DFT (r2SCAN) gives the (110) facet of Bi3GaO6 in Cmc2_1, No. 36 (O termination above Bi, O and Ga) a half the trace of the surface stress tensor (tensile positive) of 0.7 N/m.
DD-RSH-CAM gives a H interstitial defect in lithium niobite in R3m, No. 160 a (+/0) level relative to the valence band maximum of 1.89 eV, a (+/0) level's depth below the conduction band minimum of 0.75 eV, a (0/-) level relative to the valence band maximum of 2.01 eV and a (0/-) level's depth below the conduction band minimum of 0.63 eV.
r2SCAN with HSE06 band edges gives Nd incorporated on the Zn sublattice in Zn2Sn2AsP3 in C2, No. 5 (remark: 4f levels left out) a (+/0) level relative to the valence band maximum of 1.39 eV and a (+/0) level's depth below the conduction band minimum of 0.01 eV.
hybrid DFT (HSE06) gives the (010) surface of BaMnS2 in Cmcm (ending in S over Ba, from the bulk band edges) an ionization energy of 6.07 eV.